{"compound": "Cu2HgSnS4 (copper mercury tin sulfide)", "space_group": "I-42m, tetragonal", "system": "selenium atom occupying a tin lattice site, 1 in 5", "method": "r2SCAN+SOC", "substitution energy [eV]": 2.74}
{"compound": "LiCu2Si", "space_group": "Fm-3m", "system": "Ag substituting for Cu, 1 in 16", "method": "HSE06", "substitution energy [eV]": 0.54}
{"compound": "BaMgAgGe2 (barium magnesium silver germanide)", "space_group": "I-4m2, tetragonal", "system": "zinc atom occupying a germanium lattice site, 1 in 18", "method": "PBEsol", "substitution energy [eV]": 0.67}
{"compound": "CrCoP", "space_group": "Pnma", "system": "Se substituting for P, 1 in 8", "method": "MACE-MPA-0 (machine-learned potential)", "substitution energy [eV]": 2.22}
{"compound": "La3CoBi", "space_group": "I4/mcm", "system": "As substituting for Bi, 1 in 6", "method": "PBEsol", "substitution energy [eV]": 0.11}
{"compound": "ordered Ge2.5Si1.5C3", "space_group": "Cm, monoclinic", "system": "arsenic atom occupying a silicon lattice site (site 3 of 3), 1 in 9", "method": "LDA", "remark": "doubtful: it includes the strain energy of another functional's geometry", "substitution energy [eV]": 2.20}
{"compound": "3C-AlN", "system": "molybdenum atom occupying an aluminum lattice site, 1 in 16", "method": "r2SCAN", "substitution energy [eV]": 5.70}
{"compound": "Ti4RuNi3 intermetallic", "space_group": "P4/mmm, tetragonal", "system": "platinum atom occupying a nickel lattice site (site 2 of 3), 1 in 12", "method": "PBEsol", "substitution energy [eV]": -0.92}
{"compound": "RuNi3Al4 intermetallic", "space_group": "Cmmm, orthorhombic", "system": "gold atom occupying a ruthenium lattice site, 1 in 4", "method": "HSE06", "substitution energy [eV]": 1.65}
{"compound": "AsGa6P4Sb", "space_group": "Pm, monoclinic", "system": "sulfur atom occupying an arsenic lattice site, 1 in 4", "method": "r2SCAN+D4", "remark": "doubtful", "substitution energy [eV]": 0.30}
{"compound": "L10 IrV", "space_group": "P4/mmm, tetragonal", "system": "germanium atom occupying an iridium lattice site, 1 in 16", "method": "MS-PBEl", "remark": "doubtful: it includes the strain energy of another functional's geometry", "substitution energy [eV]": 0.25}
{"compound": "CaCrMnP2 (calcium chromium manganese phosphide)", "space_group": "I-4m2, tetragonal", "system": "strontium atom occupying a calcium lattice site, 1 in 5", "method": "MS-B86bl", "remark": "doubtful: it includes the strain energy of another functional's geometry", "substitution energy [eV]": 0.36}
{"compound": "gamma-O5Ti3", "system": "silicon atom occupying a titanium lattice site (site 1 of 2), 1 in 12", "method": "r2SCAN", "substitution energy [eV]": 2.39}
{"compound": "AlBP2", "space_group": "Pmn21", "system": "In substituting for Al, 1 in 8", "method": "r2SCAN", "substitution energy [eV]": 1.33}
{"compound": "C3GeSi4", "space_group": "Pmm2, orthorhombic", "system": "nitrogen atom occupying a carbon lattice site (site 2 of 2), 1 in 12", "method": "SevenNet-0 (machine-learned potential)", "substitution energy [eV]": -1.01}
{"compound": "4Ha-NbSe2", "system": "tungsten atom occupying a niobium lattice site (site 3 of 3), 1 in 12", "method": "HSE06+D3(BJ)", "substitution energy [eV]": 1.13}